Formula  Symmetry  Method  Longitudinal sound velocity vl (polycrystalline) [km/s]  Shear sound speed (polycrystalline) [km/s]  Elastic Debye temperature θD [K]  experimental value
cubic AsB  No. 216  DFT-r2SCAN  7.906  5.134  700.4  Debye temperature 800 K (zincblende)